First-principles data

According to r²SCAN+rVV10, initially clean α-MoO₃(010) after 1:2 replacement of oxygen by fluorine (3.1 O nm⁻² replaced) (surface area of 1.29 nm² per cell) (remark: a rebuilt layer, which a real surface needn't reach; from a provisional projection; the slab may be too thin) has a mean F-Mo ICOHP for added F bonded to 1 Mo of -5.99 eV and a mean ICOBI per F–Mo bond, added F with 1 Mo neighbors of 0.77.
At the r²SCAN+rVV10 level, 1L-MoS₂ after adsorption of 2.9 F/nm² (surface area of 1.40 nm² per cell) (remark: a rebuilt layer, which a real surface needn't reach; from a provisional projection; its electronic state is in doubt) shows a mean F-Mo ICOHP for added F bonded to 1 Mo of -5.66 eV and a mean ICOBI per F–Mo bond, added F with 1 Mo neighbors of 0.73.